Simulation summary

formula & space group & case & method & remark & result \\
\hline
amorphous oxide of In and Ga in the atomic ratio 3:1 & - & In atom (bonded to 5 O; to 6 O without the defect; 3.42 Å from the defect) at an O vacancy holding one H (charge +1; as H on metal; the missing O was bonded to 4 In; nearest metals In at 2.1 Å, In at 2.2 Å, In at 2.3 Å, In at 3.0 Å and Ga at 3.3 Å) & DFT-r2SCAN & such values missed their lab check, which had only other elements; a learned potential made the glass & C_Q (e²qQ/h) of ¹¹⁵In 273 MHz; EFG asymmetry parameter η 0.42 \\
LaCuSn & P63/mmc & r2SCAN structure & DFT-r2SCAN & - & G/A (ballistic) across (0001) 0.0656 ×10¹⁵ S/m²; G/A (ballistic) across (10-10) 0.131 ×10¹⁵ S/m²; G/A (ballistic) across (11-20) 0.134 ×10¹⁵ S/m²; G/A (ballistic) across (10-11) 0.125 ×10¹⁵ S/m² \\
AlN(0001), with NH2 on three in four of the top Al atoms and NH3 on the rest & - & reaction MoO2Br2 → MoO2Br2* (in which the surface's N-H bond parts), 1.00 nm² cell, gas at 10 Pa & transition-state theory on optB88-vdW//r²SCAN+rVV10 & r2SCAN+rVV10 missed its lab check on sticking probabilities; includes a surface proton's move; the polar slab has an unscreened field; with estimated vibrations & log k (base 10, k in s⁻¹) for the surface reaction from the adsorbed state at 250 °C 7.8 \\
gaseous Ni(allyl)⁻ & - & triplet, anion of: (allyl)nickel & B2GP-PLYP-D3(BJ)//ωB97X-D3(BJ) & the singlet is spin-contaminated, so the true gap is probably about twice this & E(singlet) − E(triplet) 0.18 eV \\
decomposition of adsorbed Ni(CO)$_{4}$ to adsorbed Ni(CO)$_{3}$ and CO over Ni/Si-terminated NiSi(111) with 5.2 preadsorbed silicon atoms per square nanometer & - & simulation cell of 1.16 nm² in the surface plane & optB88-vdW//rev-vdW-DF2 & the same calculation in rev-vdW-DF2 missed its lab check on clean surfaces' barriers; the barrier may be far too high, as the top wasn't joined to the reactant; no saddle, as the path falls straight to the products & height of the proposed path's energy maximum above the individually adsorbed products 1.17 eV; E$_{max}$(proposed path) − E(gas-phase reactant) -0.25 eV \\
isolated slab with 8 metal-atom layers built from bulk P21/c HfO$_{2}$ in the (-111) orientation & - & 4 × (O → 2 F) per face per cell, cell area 44 Å² & r²SCAN+rVV10 & not checked against measurements; the k-mesh can miss a band edge & average bulk-based EA of the two surfaces 5.42 eV \\
HfO2/SiO2 on Si0.75Ge0.25(001) strained to Si & - & interstitial H (charge +1; 6.6 Å into the Si0.75Ge0.25 from the Si0.75Ge0.25/SiO2 interface at the channel's lower face; nearest its centre are H at 0.0 Å, Si at 1.6 Å and Si at 1.6 Å) in a stack & PBEsol on HSE06 geometries & atoms' shifts narrowly missed their lab check; one small model of the interface; the alloy is an ordered stand-in & initial-state Si 2p binding energy shift due to the defect, for a single atom 4.2 Å from the defect centre 0.24 eV \\
(Al, Ta) co-doped rutile TiO$_{2}$ with 1 Al and 1 Ta on Ti sites in 8 formula units & - & lowest-energy configuration sampled, (110) thin film at +2% biaxial epitaxial strain, space group P1, axes referred to ideal rutile with a ≤ b, monodomain at 0 K and constant strain & DFT (LDA) & the same calculation in r2SCAN+rVV10 missed its lab check; for one orientation of the dopants; seems to include a switch that may be irreversible; the cell is polar, so this may be a frozen ferroelectric's response; undoped rutile TiO2 comes out much too soft & effective out-of-plane k value over ±1 MV/cm 153; out-of-plane induced polarization at 1 MV/cm (stiffer sense) 10.12 μC/cm2; stored energy density at an out-of-plane field of 1 MV/cm in the stiffer direction 4.47 J/cm³ \\
an isolated pair of neutral Mg and Tc atoms & - & lowest electronic state found, spin-unrestricted & scalar-relativistic LDA & unlike r2SCAN's & N$_{α}$ − N$_{β}$ at R = 0.7 Å 3 \\
Ru(0001), with a quarter layer of O in hcp hollows (2×2) & - & O atom (in ClMoO2; bonded to Mo) of the adsorbed product of the step MoO2Cl2 → MoO2Cl* + Cl*, coverage 0.99 per nm² & RPBE ΔSCF on r²SCAN+rVV10 geometries & its lab check passed, but had no case like this; the product may have lower forms & O 1s XPS peak position on a Fermi-referenced binding-energy scale calibrated with one measured line 529.69 eV \\
Co on the Cu sublattice at the Σ5 (310)[001] symmetric tilt GB of θ-phase CuAl$_{2}$ & - & most stable solute configuration, Γ = 1/0.91 atoms/nm² & DFT-r2SCAN & - & distance between the cobalt solute and its closest aluminum neighbor 2.30 Å; distance between the cobalt solute and its closest copper neighbor 2.38 Å; Bader charge of the Co solute -3.64 e; Voronoi atomic volume of segregated Co 11.2 Å³ \\
non-crystalline In–Ga–Zn oxide with [In]:[Ga]:[Zn] = 2:1:1 & - & O atom (bonded to 2 In and 2 Zn; 3.09 Å from the defect) at interstitial H (charge -1; as H on metal; nearest metals Zn at 1.6 Å, In at 2.0 Å, In at 2.4 Å, Zn at 2.8 Å and Ga at 3.7 Å) & LAK on r²SCAN geometries & such values missed their lab check; a learned potential made the glass; usually not the lowest form at this charge; includes a lasting rearrangement of the glass & oxygen-17 quadrupolar coupling C_Q -2.26 MHz \\
Sn-doped Si$_{3}$Ge (P-4m2, 1.5×10²¹ cm⁻³, 4.17% of Si sites substituted) & - & ordered alloy, periodic array of neutral dopants, site beside 2 Si and 2 Ge, at the undoped r2SCAN lattice, site symmetry mm2, no spin-orbit coupling & HSE06 on r²SCAN geometries & not checked against measurements; another form is close in energy, and other methods may prefer it & free carriers per dopant in the host bands 0.00; energy separation of filled and empty bands in the doped crystal at the calculated k-points 0.821 eV \\
monoclinic Zr$_{7}$As$_{4}$ & #12 & r²SCAN geometry, b < c < a setting & DFT-r2SCAN & - & Fermi velocity averaged over the Fermi surface 2.52 ×10⁵ m/s \\
amorphous oxide of In and Ga in the atomic ratio 1:1 & - & O atom (bonded to 1 In and 2 Ga; 1.72 Å from the defect) at an O vacancy (charge +2; the missing O was bonded to 1 In and 2 Ga; nearest metals Ga at 1.9 Å, In at 2.5 Å, Ga at 2.7 Å, In at 3.4 Å and Ga at 3.5 Å) & LAK on r²SCAN geometries & such values missed their lab check; a learned potential made the glass; includes a lasting rearrangement of the glass & oxygen-17 quadrupolar coupling C_Q 4.95 MHz \\
the gas-phase protolysis Ni(CH2CHCH2)Cp + CH3OH → Ni(CH3O)Cp + CH3CHCH2 & - & - & ωB97X-D3(BJ) & - & Ni–C bond distance (reacting bond, first reactant) 1.94 Å; Mayer bond order of the first reactant's reacting nickel–carbon bond 1.96; Hirshfeld charge q_Ni in reactant 1 0.10 e; R_H–O (reacting bond in reactant 2) 0.96 Å; H–O Mayer bond order in the second reactant (reacting bond) 0.98 \\
the gas-phase dissociation InMe2(OSiH3)⁺ → InMe(OSiH3)⁺ + CH3 & - & - & ωB97M-V//ωB97X-D3(BJ) & not checked against measurements & ΔE$_{diss}$(0 K) 0.61 eV \\
single Ni-for-Mo substitution 4.1 Å under the terminating Si plane of Mo$_{3}$Si(110) & - & - & rev-vdW-DF2 & this method missed its lab check on pure metals & energy change on replacing one Mo with Ni (solid Mo and ferromagnetic solid Ni reservoirs) 1.12 eV \\
isolated neutral Te–Ta diatomic system & - & lowest potential curve found, separated-atom asymptote set to zero & scalar-relativistic Hartree-Fock & not checked against measurements; lacks spin-orbit coupling, which matters here & two-body interaction energy at 1.1 Å separation 198.3 eV; two-body interaction energy at 1.2 Å separation 133.2 eV; two-body interaction energy at 1.3 Å separation 89.76 eV; two-body interaction energy at 1.4 Å separation 61.08 eV; two-body interaction energy at 1.5 Å separation 41.09 eV; two-body interaction energy at 1.6 Å separation 27.38 eV \\
Σ51 (772)[1-10] symmetric tilt grain boundary in bcc Mo & - & - & RPBE & the same calculation in r2SCAN missed its lab check & GBE (grain boundary energy) 1.823 J/m2 \\
elemental silicon & - & interstitial As atom, total magnetization (μB): 0 for q = +3, 1 for q = +2 & DFT-HSE06 & the same atoms are lower as another defect; it has rearranged away from the named sites; one charge is never the lowest (negative U) & configuration coordinate displacement ΔQ for the +3/+2 transition 6.45 amu^½ Å; largest atomic displacement between the +3 and +2 charge states 0.77 Å \\
wurtzite AlN co-doped with In (8.33% of cation sites) and La (8.33% of cation sites) & - & single-domain, fully relaxed Al$_{40}$In$_{4}$La$_{4}$N$_{48}$ supercell, one special quasi-random structure & r²SCAN+rVV10 & - & clamped-ion piezoelectric coefficient e33 -0.57 C/m2; e33, ionic part 2.03 C/m2; clamped-ion elastic stiffness constant c33 419 GPa \\
CHCHCCO adsorbed on the Ir(111) surface & - & - & rev-vdW-DF2 & this method missed its lab check & formation energy relative to CH$_{4}$(g), H$_{2}$O(g) and H$_{2}$(g) 4.37 eV \\
Ga-substituted wurtzite Al$_{0.83}$Sc$_{0.17}$N (16.7% cation-site substitution) & - & single-domain, fully relaxed Al$_{32}$Sc$_{8}$Ga$_{8}$N$_{48}$ supercell, one special quasi-random structure & DFT-HSE06 & not checked against measurements & piezoelectric stress coefficient e$_{33}$ 1.78 C/m2; piezoelectric stress coefficient e$_{31}$ -0.64 C/m2; piezoelectric stress coefficient e$_{15}$ -0.29 C/m2; piezoelectric stress constant e$_{31}$,f of a clamped thin film -1.38 C/m2 \\